{"formula": "amorphous In-Ga oxide (In:Ga = 1:1)", "case": "In atom (neighbours O at 2.00, 2.03, 2.06 and 2.09 Å; nearest metal Ga at 3.23 Å; 2.26 Å from the defect) at an O vacancy (charge +2; the missing O was bonded to 3 In and 1 Ga; nearest metals In at 2.3 Å, Ga at 2.4 Å, In at 2.6 Å, In at 2.8 Å and In at 3.8 Å)", "xc": "r²SCAN ΔSCF", "remark": "not checked against measurements; a learned potential made the glass; without the cell's charged background, about 0.2 eV higher per unit of positive charge", "core-level In 3d binding-energy shift (relative to its element's mean in the defect-free film) [eV]": 0.55}
{"formula": "InGaZnO4 in a low-density amorphous state at 5.53 g/cm³", "case": "metal atom (of those within 4 Å) whose 1s level changes most at interstitial H (charge +1)", "xc": "r²SCAN ΔSCF", "remark": "not checked against measurements; a learned potential made the glass; without the cell's charged background, about 0.2 eV higher per unit of positive charge; some sites include a lasting rearrangement of the glass", "core-level In 3d binding-energy shift (relative to its element's mean in the defect-free film, lowest of 12 sites where that is In) [eV]": -0.28, "core-level In 3d binding-energy shift (relative to its element's mean in the defect-free film, highest of 12 sites where that is In) [eV]": 0.70, "core-level In 3d binding-energy shift (relative to its element's mean in the defect-free film, mean over the 8 sites where it's bonded to 5 O) [eV]": 0.39}
{"formula": "amorphous 3:1:2 indium-gallium-zinc oxide", "case": "In atom (with a share of the trapped electrons; neighbours O at 2.09, 2.14 and 2.19 Å; nearest metal Ga at 3.04 Å; 4.76 Å from the defect) at an O vacancy holding one H (charge -1; as H on metal; the missing O was bonded to 1 In and 2 Zn; nearest metals Zn at 1.8 Å, Zn at 2.0 Å, In at 2.1 Å, In at 3.3 Å and Ga at 3.4 Å)", "xc": "r²SCAN ΔSCF", "remark": "not checked against measurements; a learned potential made the glass; it may ionize in a larger cell; metals trap two of the electrons, and in HSE06 such forms are almost never as stable as charge +1; without the cell's charged background, about 0.2 eV higher per unit of positive charge", "core-level In 3d binding-energy shift (relative to its element's mean in the defect-free film) [eV]": -0.83}
{"formula": "amorphous indium zinc oxide with an atomic In:Zn ratio of 2:1", "case": "In atom (with a share of the trapped electrons; neighbours O at 2.13, 2.17 and 2.25 Å; nearest metal Zn at 2.65 Å; 4.25 Å from the defect) at interstitial H (charge -1; as a hydroxyl; nearest metals Zn at 2.4 Å, Zn at 2.5 Å, Zn at 2.5 Å, Zn at 2.6 Å and In at 3.0 Å)", "xc": "r²SCAN ΔSCF", "remark": "not checked against measurements; a learned potential made the glass; it may ionize in a larger cell; metals trap two of the electrons, and in HSE06 such forms are almost never as stable as charge +1; without the cell's charged background, about 0.2 eV higher per unit of positive charge", "core-level In 3d binding-energy shift (relative to its element's mean in the defect-free film) [eV]": -0.62}